First-principles data

a W vacancy near the interface of amorphous HfO2 on monolayer WS2 (3.1 Å into the monolayer WS2 from interface 2, at a site bonded to 6 S) was studied in TASK (remark: one site in one model; shallow levels aren't counted; includes a wider rearrangement of the stack; the carrier is trapped on other atoms nearby), where its charge state of lowest formation energy for E_F at the WS2 monolayer VBM equals 3 e and its net charge of the most stable defect state when the Fermi level is aligned with the CBM of the WS2 monolayer equals -2 e.